PET-MAD-S 1.6 (machine-learned potential) gives Ti2VB2 (P4/mbm, tetragonal) an elastic constant C44 of 134.1 GPa, a Poisson's ratio (Hill average) of 0.233, a longitudinal speed of sound in a polycrystal of 8.064 km/s, a transverse speed of sound in a polycrystal of 4.756 km/s and an elastic Debye temperature of 701.1 K.
PET-MAD-S 1.6+D3(BJ) (machine-learned potential) predicts that Zn4SSe2Te (I-42m) has an elastic constant C44 of 40.50 GPa, a Poisson's ratio (Hill average) of 0.295, a longitudinal speed of sound in a polycrystal of 4.381 km/s, a transverse speed of sound in a polycrystal of 2.363 km/s and an elastic Debye temperature of 276.9 K.
MACE-MPA-0 (machine-learned potential) gives Pb5Mg2S5Se2 (R3m, rhombohedral) an elastic constant C44 of 36.34 GPa, a Poisson's ratio (Hill average) of 0.292, a longitudinal speed of sound in a polycrystal of 3.625 km/s, a transverse speed of sound in a polycrystal of 1.965 km/s and an elastic Debye temperature of 222.2 K.
PET-OMat-S (machine-learned potential) gives InAl3BSb5 (R3m, rhombohedral) an elastic constant C44 of 23.07 GPa, a Poisson's ratio (Hill average) of 0.286, a Vickers hardness (empirical estimate) of 3.785 GPa, a longitudinal speed of sound in a polycrystal of 4.236 km/s, a transverse speed of sound in a polycrystal of 2.319 km/s and an elastic Debye temperature of 250.4 K.
HSE12s gives Ta2TiIr (Fm-3m) an elastic constant C44 of 58.17 GPa, a Poisson's ratio (Hill average) of 0.377, a longitudinal speed of sound in a polycrystal of 4.604 km/s, a transverse speed of sound in a polycrystal of 2.045 km/s and an elastic Debye temperature of 272.4 K.
PET-OMAD-S (machine-learned potential) gives Sc4SnC2Sb (P-6m2, hexagonal) an elastic constant C44 of 53.00 GPa, a Poisson's ratio (Hill average) of 0.246, a longitudinal speed of sound in a polycrystal of 5.627 km/s, a transverse speed of sound in a polycrystal of 3.267 km/s and an elastic Debye temperature of 414.6 K.
PET-OMat-S (machine-learned potential) gives AuMgBi (P3m1) an elastic constant C44 of 5.48 GPa, a Poisson's ratio (Hill average) of 0.388, a longitudinal speed of sound in a polycrystal of 2.408 km/s, a transverse speed of sound in a polycrystal of 1.032 km/s and an elastic Debye temperature of 119.5 K.
MACE-MPA-0 (machine-learned potential) gives RhZn2Al6 (P-62m, hexagonal) an elastic constant C44 of 27.53 GPa, a Poisson's ratio (Hill average) of 0.344, a longitudinal speed of sound in a polycrystal of 5.195 km/s, a transverse speed of sound in a polycrystal of 2.530 km/s and an elastic Debye temperature of 339.2 K.
PET-OMat-S (machine-learned potential) gives ScCuAg (I4mm) an elastic constant C44 of 48.75 GPa and a Poisson's ratio (Hill average) of 0.318.
SevenNet-0 (machine-learned potential) gives HfZr2SiO8 (I-42m, tetragonal) an elastic constant C44 of 16.42 GPa, a highest zone-centre vibration of the computed cell of 788.3 cm⁻¹, an energy of mixing from Zr3SiO8 and Hf3SiO8 in the I-42m structure of 0.602 meV/atom and a Poisson's ratio (Hill average) of 0.415.
PET-OMat-S (machine-learned potential) predicts that Ga4NAs2Sb (I-42m) has an elastic constant C44 of 58.40 GPa, a Poisson's ratio (Hill average) of 0.242, a longitudinal speed of sound in a polycrystal of 4.832 km/s, a transverse speed of sound in a polycrystal of 2.820 km/s and an elastic Debye temperature of 336.6 K.
EAM (force field) gives WPt8 (I4/mmm, tetragonal) an elastic constant C44 of 64.70 GPa, a Poisson's ratio (Hill average) of 0.405, a longitudinal speed of sound in a polycrystal of 3.863 km/s, a transverse speed of sound in a polycrystal of 1.541 km/s and an elastic Debye temperature of 209.2 K.
EAM (force field) gives PdNi8 (I4/mmm) an elastic constant C44 of 110.2 GPa, a Poisson's ratio (Hill average) of 0.310, a longitudinal speed of sound in a polycrystal of 5.429 km/s, a transverse speed of sound in a polycrystal of 2.847 km/s and an elastic Debye temperature of 421.4 K.
HISS gives CdRh2Al (Fm-3m, cubic) an elastic constant C44 of 84.86 GPa, a Poisson's ratio (Hill average) of 0.316, a longitudinal speed of sound in a polycrystal of 5.520 km/s, a transverse speed of sound in a polycrystal of 2.861 km/s and an elastic Debye temperature of 390.6 K.
MACE-MPA-0 (machine-learned potential) gives LaIn2NC2 (P-3m1) an elastic constant C44 of 47.84 GPa, a Poisson's ratio (Hill average) of 0.328, a longitudinal speed of sound in a polycrystal of 4.560 km/s, a transverse speed of sound in a polycrystal of 2.307 km/s and an elastic Debye temperature of 308.7 K.
PET-OMAD-S (machine-learned potential) predicts that Cu4SnTe4 (I-42m) has an elastic constant C44 of 13.50 GPa, a Poisson's ratio (Hill average) of 0.390, a longitudinal speed of sound in a polycrystal of 3.199 km/s, a transverse speed of sound in a polycrystal of 1.358 km/s and an elastic Debye temperature of 158.3 K.
MACE-MPA-0 (machine-learned potential) gives Ba2BO3Cl (P-3m1) an elastic constant C44 of 14.08 GPa, a highest zone-centre vibration of the computed cell of 1165 cm⁻¹, a Poisson's ratio (Hill average) of 0.299, a longitudinal speed of sound in a polycrystal of 4.087 km/s, a transverse speed of sound in a polycrystal of 2.189 km/s and an elastic Debye temperature of 264.9 K.
PET-OMAD-S (machine-learned potential) gives CaInAlGe2 (P3m1, trigonal) an elastic constant C44 of 19.19 GPa, a Poisson's ratio (Hill average) of 0.292, a longitudinal speed of sound in a polycrystal of 4.230 km/s, a transverse speed of sound in a polycrystal of 2.292 km/s and an elastic Debye temperature of 268.4 K.
MACE-MPA-0 (machine-learned potential) gives Cu3In2 (P-3m1, trigonal) an elastic constant C44 of 28.10 GPa, a Poisson's ratio (Hill average) of 0.420, a longitudinal speed of sound in a polycrystal of 3.498 km/s, a transverse speed of sound in a polycrystal of 1.302 km/s and an elastic Debye temperature of 170.0 K.
PET-OMAD-S (machine-learned potential) gives Mo4GaC2As (P-6m2, hexagonal) an elastic constant C44 of 102.0 GPa, a Poisson's ratio (Hill average) of 0.333, a longitudinal speed of sound in a polycrystal of 5.739 km/s, a transverse speed of sound in a polycrystal of 2.870 km/s and an elastic Debye temperature of 406.8 K.
MACE-MPA-0 (machine-learned potential) gives Ge3Si4C7 (R3m) an elastic constant C44 of 111.2 GPa, a Poisson's ratio (Hill average) of 0.215, a Vickers hardness (empirical estimate) of 20.26 GPa, a longitudinal speed of sound in a polycrystal of 9.228 km/s, a transverse speed of sound in a polycrystal of 5.562 km/s and an elastic Debye temperature of 815.3 K.
MACE-MPA-0 (machine-learned potential) predicts that Zr3NbAg2 (P4/mmm) has an elastic constant C44 of 40.75 GPa, a Poisson's ratio (Hill average) of 0.389, a longitudinal speed of sound in a polycrystal of 4.266 km/s, a transverse speed of sound in a polycrystal of 1.821 km/s and an elastic Debye temperature of 222.9 K.
PET-OMAD-S (machine-learned potential) gives Cd3IrAu2 (P4/mmm, tetragonal) an elastic constant C44 of 47.61 GPa, a Poisson's ratio (Hill average) of 0.395, a longitudinal speed of sound in a polycrystal of 3.351 km/s, a transverse speed of sound in a polycrystal of 1.396 km/s and an elastic Debye temperature of 181.1 K.
HSE06 predicts that Co5Ni (P4/mmm, tetragonal) (remark: doubtful: the run may have ended in a false, metastable or unconverged electronic or spin state) has an elastic constant C44 of 121.3 GPa and a largest spin moment on one atom of 2.064 μB.